DFT results

r2SCAN run on In₂Sc₃Se₆ in C2/m, no. 12, (010) face, 11.5 Å film finished: D(E) averaged from about 0.2 eV below to about 0.2 eV above E_F = 0.243 states/eV per atom
PBEsol run on Mg4Au5Cu in P4/mmm, Mn substituting for Mg (14-fold site), 12.5% Mn finished: D(E) averaged from about 0.4 eV below to about 0.4 eV above E_F = 0.307 states/eV per atom, near-E_F spin polarization = -11.38 %, total spin moment m_s of the cell = 4.019 μ_B, max. atomic spin moment m_s = 3.908 μ_B
PBEsol run on BSe₂Ta₂, selenium-site phosphorus (P_{Se}) in a sheet, 1 in 14 finished: D(E) averaged from about 0.4 eV below to about 0.4 eV above E_F = 0.371 states/eV per atom
r2SCAN run on Ga₂La₂Sn in P4/mbm, no. 127, neutral gallium monovacancy (V_{Ga}), 30-atom cell (remark: doubtful: the result may have an error that comes from the set-up or the analysis) finished: average outward relaxation of the first-neighbor shell around the defect = -0.080 angstrom
r2SCAN run on cubic double perovskite AlNbO₆Sr₂, niobium-site hafnium (Hf_{Nb}), 1 in 4 finished: ΔE_sub = 0.6 eV
PET-MAD-S 1.6 (machine-learned potential) run on D022 Al₃Ta in I4/mmm, no. 139, aluminum-site beryllium (Be_{Al}) (site 1 of 2), 1 in 27 finished: ΔE_sub = 0.5 eV
PBEsol run on As₅Nb₄Rh₅ in C2, no. 5, rhodium-site iron (Fe_{Rh}) (7-fold site), 1 in 10 (remark: doubtful) finished: calculated widest gap in the density of states around E_F = 0.250 eV
r2SCAN run on Cd₂SSe₂Zn in Pm, no. 6, neutral cadmium monovacancy (V_{Cd}) (site 2 of 4), 48-atom cell (remark: doubtful: the moment doesn't fit the electron count, so bands are partly filled on this k-mesh) finished: total spin moment m_s of the cell = 1.226 μ_B, max. atomic spin moment m_s = 0.205 μ_B
optB88-vdW run on Cl₆InMgV in P312, no. 149, (112̄0) face, 9.5 Å film finished: CBM depth below vacuum = 5.6 eV
PBEsol run on Al₂LaPt₃ in P6/mmm, no. 191, neutral interstitial aluminum (Alᵢ), 36-atom cell, from the pure elements (remark: doubtful) finished: E_form = 1.2 eV
PET-OMat-S (machine-learned potential) run on LiZrRhPb in F-43m finished: V/N = 18 A^3/atom
PBEsol run on Ir2Rh3 in P-1, neutral Rh vacancy (site 3 of 3), 30-atom cell (remark: doubtful: it relaxed to a cell whose proportions differ from the given one's by over 8%) finished: D(E) averaged from about 0.4 eV below to about 0.4 eV above E_F = 1.146 states/eV per atom
r²SCAN-L run on 6R-TaS2 in R3m, Nb substituting for Ta (site 2 of 2), 12.5% Nb (remark: doubtful: the cells may differ in a second way, such as a distortion that only some of them made, so their differences needn't come from the stated change) finished: D(E) averaged from about 0.4 eV below to about 0.4 eV above E_F = 0.506 states/eV per atom
r²SCAN+SOC run on Mg4Au3Bi in R-3m (remark: doubtful: it includes the strain energy of another functional's geometry) finished: heat of formation = -0.5 eV atom⁻¹
SCAN+rVV10 run on CaRhBi2 in P4/nmm, (101) surface, 8.2 Å film finished: D(E) averaged from about 0.2 eV below to about 0.2 eV above E_F = 0.341 states/eV per atom
r2SCAN run on Ag₂Al₂Cu₃ in C2/m, no. 12, (001) face, 13.8 Å film finished: work function φ = 4.2 eV
HISS run on BrNaO₂ in P2₁/c, no. 14, (010) face, 5.7 Å film finished: calculated bandgap energy = 4.5 eV
PBEsol run on C₃N₃V₂Zr₄ in P3m1, no. 156, vanadium-site manganese (Mn_{V}) (next to 3 C and 3 N), 1 in 6 finished: D(E) averaged from about 0.4 eV below to about 0.4 eV above E_F = 0.390 states/eV per atom, near-E_F spin polarization = 8.52 %, total spin moment m_s of the cell = 1.88 μ_B, max. atomic spin moment m_s = 1.501 μ_B
TM run on Sr2Au3Ag in Fmmm finished: D(E) averaged from about 0.4 eV below to about 0.4 eV above E_F = 0.359 states/eV per atom
r²SCAN+D3(BJ)-ATM run on In₂O₆TiZn in R3, no. 146, neutral indium monovacancy (V_{In}) (site 2 of 2), 40-atom cell finished: total spin moment m_s of the cell = 3 μ_B, max. atomic spin moment m_s = 0.601 μ_B
HISS run on AsLiO₄Rb₂ in P2₁, no. 4, rubidium-site barium (Ba_{Rb}) (7-fold site), 1 in 8 finished: calculated widest gap in the density of states around E_F = 2.803 eV, calculated ε(lowest unoccupied) − ε(highest occupied) = 2.286 eV, total spin moment m_s of the cell = 1 μ_B, max. atomic spin moment m_s = 0.241 μ_B
HISS run on AgCd₂GaSe₄ in Pm, no. 6 finished: calculated widest gap in the density of states around E_F = 0.303 eV, calculated ε(lowest unoccupied) − ε(highest occupied) = 0.303 eV; vs observed: AgCd2GaSe4 (phase not stated): band gap 1.7 eV (293 K, approximate value)
HSE06 run on BeHgPb₂S₄ in P4̄2m, no. 111 (remark: doubtful: it includes the strain energy of another functional's geometry) finished: heat of formation = -0.4 eV atom⁻¹
HSE03 run on La2PdSi3 in Fmmm, Ba substituting for La (next to 4 Pd and 8 Si), 1 in 8 finished: D(E) averaged from about 0.4 eV below to about 0.4 eV above E_F = 0.392 states/eV per atom